Computed values

α-cristobalite SiO2(101) at a coverage of 4.9 NH2 nm⁻², band of the Si-N stretch of NH2 bonded to Si (one mode per cell) at the reacting site before the step N-H* + SiMe3(NMe2) → N-SiMe3* + HNMe2, 1.6 nm² supercell | rev-vdW-DF2 (remark: one of several forms of this termination) | mean internuclear distance r of the bonds taking part in the stretch: 1.719 Å
sapphire (aluminum(III) oxide), Zr–Zr defect pair (Zr_Al–Zr_Al), lowest formation energy configuration for each q | DD-r2SCAN (remark: not checked against measurements) | defect relaxation volume in charge state +1 at E_F = E_VBM: 22.1 Å3 | relaxation volume ΔV_rel of the +1 charge state, Fermi energy at the conduction band edge: 30.2 Å3
gaseous Zr(NHMe)(NMe2)3, name: tris(dimethylamido)(methylamido)zirconium | ωB97M-V//ωB97X-D3(BJ) | energy change on structural relaxation of the cation after vertical ionization: -0.68 eV
TaSi2 (tantalum disilicide) in P6222, free-standing 0.37 nm thick (10-10) film, 5 atomic layers, symmetric Si termination, as-cut d_12 = 0.66 Å to the subsurface Si layer | DFT-r2SCAN | geometry-optimised interlayer separation (layers 1 and 2 from the top): 0.861 Å | geometry-optimised interlayer separation (layers 2 and 3 from the top): 0.405 Å | geometry-optimised interlayer separation (layers 3 and 4 from the top): 0.405 Å
rhombohedral perovskite lanthanum aluminium oxide, Si–N defect pair (Si_Al–N_O), charge 0, atom: N with 1 Si at 1.79 Å, 1 Al at 1.95 Å and 4 La at 2.52 to 2.77 Å, part of the defect | DFT-r2SCAN | ground-state Bader charge of N: -2.05 e
InGaZnO4 (indium gallium zinc oxide) in P2/m, F–Li defect pair (F_i–Li_Zn), Ga and Zn ordered in rows, charge -1, spin 1/2, about C1 symmetry, nucleus: O with 1 Ga at 1.86 Å and 2 Zn at 1.98 to 2.03 Å, 2.31 Å from the atom with the most spin | PBEsol on HSE06 geometries | isotropic ¹⁷O hyperfine constant A_iso: -41.7 MHz | ¹⁷O anisotropic HFCC A_aniso (A∥ = A_iso + 2A_aniso): -38.4 MHz | nuclear quadrupole coupling constant of ¹⁷O: 3.73 MHz | Voronoi spin population of the atom: 0.239 electrons
the gas-phase addition Nb((CH3)3CN)(N(CH3)2)3 + N2H4 → Nb((CH3)3CNH)(N(CH3)2)3(NH2NH) | transition-state theory with Eckart tunneling on PW6B95-D3(BJ)//ωB97X-D3(BJ) (remark: not checked against measurements; may be far slower at low pressure) | log10 k_HPL at 100 °C (k in cm³/molecule/s): -25.2 | log10 k_HPL at 200 °C (k in cm³/molecule/s): -23.1 | log10 k_HPL at 300 °C (k in cm³/molecule/s): -21.6 | log10 k_HPL at 400 °C (k in cm³/molecule/s): -20.6
Al2O3 film on the Al0.25Ga0.75N(0001) substrate, O vacancy with added F (charge +1; 0.8 Å into the amorphous Al2O3 from the interface at the Ga face (0001) of Al0.25Ga0.75N; nearest its centre are F at 0.0 Å, Al at 1.9 Å and Ga at 2.0 Å) in a stack | PBEsol on HSE06 geometries (remark: atoms' shifts narrowly missed their lab check; one small model of the interface; the glass has partly ordered) | defect-induced initial-state Ga 2p core-level shift for one atom 3.3 Å from the defect center: 0.37 eV | defect-induced initial-state O 1s core-level shift for one atom 3.3 Å from the defect center: 0.36 eV